| Formula | Space group | Functional | Result |
|---|---|---|---|
| trigonal Zr2S2SeTe | #156 | rVV10 | elastic modulus C33 43.78 GPa; elastic modulus C44 10.15 GPa; Hill-averaged Poisson ratio 0.250 |
| Hf2NbS3Te3 | P3m1 | r2SCAN+rVV10 | elastic modulus C33 39.85 GPa; elastic modulus C44 12.08 GPa; Hill-averaged Poisson ratio 0.222 |
| tetragonal sodium copper carbide (NaCuC2) | #123 | DFT (PBEsol) | elastic modulus C33 458.7 GPa; elastic modulus C44 3.20 GPa; Hill-averaged Poisson ratio 0.287 |
| NbWIr6 | P-6m2 | DFT (PBEsol) | elastic modulus C33 714.6 GPa; elastic modulus C44 188.7 GPa; Hill-averaged Poisson ratio 0.256; aggregate compressional wave velocity VP 5.628 km/s; polycrystalline shear wave velocity 3.221 km/s; θD from the mean sound velocity 437.5 K |
| tetragonal In2Al2AsP3 | #115 | r2SCAN meta-GGA | elastic modulus C33 111.3 GPa; elastic modulus C44 53.16 GPa; Hill-averaged Poisson ratio 0.271; HV (empirical estimate) 6.177 GPa; aggregate compressional wave velocity VP 5.727 km/s; polycrystalline shear wave velocity 3.209 km/s |
| tetragonal TiAgAl5 intermetallic | #123 | DFT (PBEsol) | elastic modulus C33 116.2 GPa; elastic modulus C44 63.79 GPa; Hill-averaged Poisson ratio 0.281; aggregate compressional wave velocity VP 6.347 km/s; polycrystalline shear wave velocity 3.503 km/s; θD from the mean sound velocity 453.7 K |
| tetragonal Ta8Cu intermetallic | #139 | DFT (PBEsol) | elastic modulus C33 277.1 GPa; elastic modulus C44 81.01 GPa; Hill-averaged Poisson ratio 0.351; aggregate compressional wave velocity VP 4.207 km/s; polycrystalline shear wave velocity 2.016 km/s; θD from the mean sound velocity 262.1 K |
| rhombohedral radium tin chloride (RaSnCl6) | #148 | DFT (PBEsol) | elastic modulus C33 68.14 GPa; elastic modulus C44 14.33 GPa; frequency of the highest optical mode at Γ in the computed cell 300.2 cm^-1; Hill-averaged Poisson ratio 0.279; aggregate compressional wave velocity VP 2.905 km/s; polycrystalline shear wave velocity 1.609 km/s |
| hexagonal HfZrCGe | #187 | DFT (PBEsol) | elastic modulus C33 276.6 GPa; elastic modulus C44 113.6 GPa; Hill-averaged Poisson ratio 0.246; aggregate compressional wave velocity VP 5.599 km/s; polycrystalline shear wave velocity 3.251 km/s; θD from the mean sound velocity 427.9 K |
| trigonal hafnium scandium phosphide (Hf3ScP4) | #156 | DFT (PBEsol) | elastic modulus C33 251.5 GPa; elastic modulus C44 127.4 GPa; Hill-averaged Poisson ratio 0.239; aggregate compressional wave velocity VP 5.582 km/s; polycrystalline shear wave velocity 3.269 km/s; θD from the mean sound velocity 414.1 K |
| trigonal W3TiC2Si2 | #156 | DFT (PBEsol) | elastic modulus C33 345.7 GPa; elastic modulus C44 182.3 GPa; Hill-averaged Poisson ratio 0.300; aggregate compressional wave velocity VP 5.864 km/s; polycrystalline shear wave velocity 3.132 km/s; θD from the mean sound velocity 447.3 K |
| MoPt6Zn | P4/mmm | DFT (PBEsol) | elastic modulus C33 362.1 GPa; elastic modulus C44 124.9 GPa; Hill-averaged Poisson ratio 0.325; aggregate compressional wave velocity VP 4.667 km/s; polycrystalline shear wave velocity 2.377 km/s; θD from the mean sound velocity 323.2 K |